Compound, Space group, System, measured, Method, Remark, Result
BaO6SrZr2, Pmm2, -, -, DFT-PBE, -, enthalpy of formation -3.29 eV/atom
rock-salt PbTe, Fm-3m, -, static permittivity = 412, DFT-PBEsol, doubtful, static εr 188.6
Br3Cl3Cs2Pb2, Cm, -, -, DFT-PBE, doubtful: it includes the strain energy of another functional's geometry, enthalpy of formation -1.45 eV/atom
GeO4Sn, Pmn21, +1% [100] uniaxial strain, -, rigid-ion Morse (force field), -, E(ε) − E(0) 1.170 meV atom⁻¹; uniaxial stress σ (positive in tension) 3.499 GPa
CuSnO3, R-3, -, -, hybrid DFT (HSE06), not the ground state, calculated band gap Eg 0.00 eV
Cs2F4Fe, I4/mmm, -, -, PBE+U, -, unit cell dimension a 4.417 Å; c-axis lattice parameter 14.64 Å
Al2BiLaO6, R32, pressure: 8 GPa, -, DFT-PBE, -, V/N 10.7 A^3/atom
CuSb2Si, P4/mmm, -, -, DFT-PBE, without LO-TO splitting, ω_max(Γ) 109 1/cm
MgGePBi, R3m, at 2 GPa, -, DFT-PBE, -, V/N 25.1 A^3/atom
SiGe, Imm2, on the lattice of SiSn, -, DFT-PBE, -, Hill shear modulus 30.48 GPa; Hill-averaged Young's modulus 55.88 GPa; aggregate compressional wave velocity VP 4.459 km s⁻¹; polycrystalline transverse sound velocity 3.272 km s⁻¹; θD from the mean sound velocity 340.3 K
Ge4HfSi4Ti2Zr, C222, -1.5% [010] uniaxial strain, -, DFT-PBEsol, -, average DOS within approximately ±0.4 eV of the Fermi level 0.341 states/eV per atom; E(ε) − E(0) 3.934 meV atom⁻¹; uniaxial stress σ (positive in tension) -5.226 GPa
Al2As3Ga, I-4m2, -, -, DFT (r2SCAN), -, V/N 22.8 A^3/atom